Simulation summary

| Formula | Symmetry | experiment | Functional | n | Birefringence Δn |
|---|---|---|---|---|---|
| hexagonal BrCl$_2$NaSr | P6$_3$mc, No. 186 | - | r²SCAN, of the electrons alone, at long wavelengths | 1.596 | 0.001 |
| orthorhombic KNaP$_2$Zn$_2$ | Pmma, No. 51 | - | r²SCAN, of the electrons alone | 2.703 | 0.778 |
| monoclinic Cd$_2$P$_2$O$_7$ (cadmium pyrophosphate) | C2/m, No. 12 | - | r²SCAN, of the electrons alone, at long wavelengths | 1.735 | 0.044 |
| orthorhombic CsHfLiSe$_3$ | Cmcm, No. 63 | - | r²SCAN, of the electrons alone | 2.475 | 0.593 |
| CsPaB2O6 | Pmn21 | - | r²SCAN, of the electrons alone, at long wavelengths | 1.733 | 0.036 |
| rhombohedral H$_3$LiMg | R3, No. 146 | - | r²SCAN, of the electrons alone, at long wavelengths | 1.904 | 0.008 |
| LiPSe3 | C2/m | - | r²SCAN, of the electrons alone | 2.609 | 0.464 |
| tetragonal CdClF | P4/nmm, No. 129 | - | r²SCAN, of the electrons alone, at long wavelengths | 1.890 | 0.167 |
| monoclinic sodium hexafluoroscandate | - | refractive index 1.368 (β, at 589 nm, in the basal plane) | r²SCAN, of the electrons alone, at long wavelengths | 1.409 | 0.008 |
| trigonal Be$_2$F$_5$Rb | P321, No. 150 | Be2F5Rb (phase not stated): refractive index 1.332 (mean index) | r²SCAN, of the electrons alone, at long wavelengths | 1.349 | 0.009 |
| cubic Li$_3$VO$_4$ (lithium orthovanadate) | P$\bar{4}$3m, No. 215 | - | r²SCAN, of the electrons alone, at long wavelengths | 1.746 | 0.000 |
| hexagonal CuS$_7$Sm$_3$Sn | P6$_3$, No. 173 | - | r²SCAN, of the electrons alone, at long wavelengths | 2.661 | 0.041 |
| tetragonal CaN$_2$Zr | I4$_1$/amd, No. 141 | - | r²SCAN, of the electrons alone, at long wavelengths | 3.122 | 0.352 |
| orthorhombic BaN$_2$Si | Cmce, No. 64 | - | r²SCAN, of the electrons alone, at long wavelengths | 2.214 | 0.067 |
| K3GaO3 | C2/m | - | r²SCAN, of the electrons alone, at long wavelengths | 1.660 | 0.067 |
| orthorhombic Hf(CN$_2$)$_2$ (hafnium carbodiimide) | Pbcn, No. 60 | - | r²SCAN, of the electrons alone, at long wavelengths | 2.026 | 0.589 |
| triclinic HfZrO$_4$ (HZO) | P$\bar{1}$, No. 2 | - | r²SCAN, of the electrons alone, at long wavelengths | 2.168 | 0.089 |
| LiTlMoO4 | R3 | - | r²SCAN, of the electrons alone, at long wavelengths | 1.799 | 0.029 |
| NbMoO5Cl | Pm | - | r²SCAN, of the electrons alone, at long wavelengths | 2.091 | 0.173 |
| rhombohedral Cs$_3$PO$_4$ (cesium phosphate) | R3m, No. 160 | - | PBEsol, of the electrons alone | 1.716 | 0.012 |
| monoclinic O$_4$SbSc | P2/c, No. 13 | - | r²SCAN, of the electrons alone, at long wavelengths | 2.044 | 0.087 |
| orthorhombic Ho$_2$O$_5$Ti | - | - | r²SCAN, of the electrons alone, at long wavelengths | 2.039 | 0.038 |
| CsTaO2F2 | P4/mmm | - | HSE06, of the electrons alone, at long wavelengths | 1.785 | 0.290 |
| tetragonal GeO$_6$Si$_2$ | P4$_2$/mnm, No. 136 | - | r²SCAN, of the electrons alone | 1.868 | 0.060 |
| natisite-type GeNa$_2$O$_5$Ti | - | - | r²SCAN, of the electrons alone, at long wavelengths | 1.777 | 0.155 |
| tetragonal BaAl$_2$O$_4$ (barium aluminate) | I$\bar{4}$, No. 82 | BaAl2O4 (P63): refractive index 1.683 (at 589 nm) | r²SCAN, of the electrons alone, at long wavelengths | 1.652 | 0.015 |
| monoclinic Nb$_2$O$_5$ (niobium pentoxide) | C2, No. 5 | Nb2O5 (B, C2/c): refractive index 2.64 (at 632.8 nm) | r²SCAN, of the electrons alone, at long wavelengths | 2.284 | 0.029 |
| β-GaS | P63/mmc | refractive index 2.715 (at 633 nm) | r²SCAN, of the electrons alone, at long wavelengths | 2.355 | 0.408 |
| brannerite-type cadmium metavanadate | C2/m, No. 12 | - | r²SCAN, of the electrons alone, at long wavelengths | 2.319 | 0.332 |
| orthorhombic Ca(N$_3$)$_2$ (calcium azide) | Fddd, No. 70 | - | r²SCAN, of the electrons alone, at long wavelengths | 1.734 | 0.388 |
| orthorhombic BaBi$_2$S$_4$ | Pnma, No. 62 | - | r²SCAN, of the electrons alone, at long wavelengths | 2.990 | 0.284 |
| cubic CsTaO$_3$ (cesium tantalate) | Pm$\bar{3}$m, No. 221 | - | r²SCAN, of the electrons alone, at long wavelengths | 2.390 | 0.000 |